Calculated properties

| Formula | Symmetry | System | Method | Result |
|---|---|---|---|---|
| HfTi2 | P-62m, no. 189 | in the unit cell of HfZr2 | r2SCAN meta-GGA | density of states within about 0.2 eV of the Fermi level 1.107 states/eV per atom |
| MgCu2SiTe4 | I-42m, no. 121 | - | DFT-LDA | hole mass (harmonic mean over directions) 0.192 m_e |
| InAl2PAs2 | P3m1, no. 156 | +2% axial strain in the [0001] direction | GFN1-xTB (tight binding) | energy relative to the unstrained cell 2.449 meV/atom; uniaxial stress, positive in tension 1.750 GPa |
| In4P2NSb | Pmm2, no. 25 | - | DFT (PBEsol) | formation energy 0.0 eV per atom |